Compound	Case	Functional	net spin moment [Bohr magnetons per atom]
α-TiCl$_{3}$	sheet, 2-layer stack	LDA	0.2